{"formula": "Zr2O3 (zirconium sesquioxide)", "sg": "P-4m2", "xc": "linear response in r2SCAN", "λ": 0.36}
{"formula": "MoTaSn2O6", "sg": "Fm-3m", "xc": "Meep, on r2SCAN+U with the gap of HSE06", "extinction ratio of the wire grid at 365 nm [dB]": 13.1, "wire-grid polarizer transmittance at 365 nm [%]": 77}
{"formula": "TiCu2H3", "sg": "P4/nmm", "xc": "r2SCAN", "magnetic moment per atom [μ_B/atom]": 0.00}
{"formula": "Pb6TeO12", "sg": "R3", "xc": "r2SCAN", "formation enthalpy [eV/atom]": -1.08}
{"formula": "MgPdO3", "sg": "P-31c", "case": "(0001) surface", "xc": "r2SCAN+rVV10", "IP [eV]": 7.94}
{"formula": "VS (vanadium monosulfide)", "sg": "Cmcm", "xc": "r2SCAN+rVV10", "calculated density [g/cm³]": 4.38, "energy above the convex hull of competing phases [meV atom⁻¹]": 64, "cohesive energy E_c [eV/atom]": 5.28, "measured": "VS (hexagonal, P63/mmc): density = 4.89 g/cm³ (theoretical density)"}
{"formula": "Cd3O2S", "sg": "Cc", "xc": "HSE06", "magnetic moment per atom [μ_B/atom]": 0.00}
{"formula": "Ba2PN3", "sg": "Cmce", "case": "wavelength: 248, thickness: 2000, diameter: 50, bias: 3, gap: HSE06, bands: semilocal", "xc": "a photodiode's simulation (drift-diffusion, with HSE06's gap and AMSET on r2SCAN's bands)", "photodiode f_3dB [GHz]": 0.86, "photodiode quantum efficiency (QE) at 248 nm [%]": 100, "bandwidth × quantum efficiency [GHz]": 0.86, "photodiode saturation current density [A/cm²]": 78.3}
{"formula": "Zn2BF4As", "sg": "C2", "xc": "r2SCAN+rVV10", "B_0 [GPa]": 31}
{"formula": "Sc3Si2Se", "sg": "Pmmn", "case": "spin-orbit: if heavy", "xc": "phonons alone in r2SCAN, at 300 K", "ρ_ph(300 K) from r2SCAN with any SOC correction [uOhm cm]": 34.53, "r2SCAN electron mean free path at 300 K, including any spin-orbit correction [nm]": 6.2}
{"formula": "LiNb3O8", "sg": "P21/c", "xc": "r2SCAN", "electron effective mass for density of states calculations [m_0]": 5.96, "hole DOS mass [m_0]": 5.57, "smallest vertical gap to the next band up among states near the conduction band edge [eV]": 0.00, "effective electron mass m_n* in the direction of lowest mass [m_0]": 2.62, "maximum directional electron effective mass [m_0]": 14.58, "abs(E_c↑ − E_c↓) [eV]": 0.00}
{"formula": "δ-lithium aluminate", "xc": "r2SCAN", "remark": "without LO-TO splitting", "maximum zone-center phonon frequency (no LO-TO splitting) [cm⁻¹]": 654}